Simulation summary

Measurements on Zn3Sb2 (phase not stated) find a density of 6.3 g/cm³. According to DFT-r2SCAN, tetragonal Zn3Sb2 [#137] has a crystallographic density D_x of 5.911 g/cm^3, an average distance from each atom to its closest neighbor of 2.632 angstrom, a cell parameter a of 9.022 angstrom, a c of 12.14 angstrom and an average distance from the Sb site to its first coordination shell of 2.692 angstrom.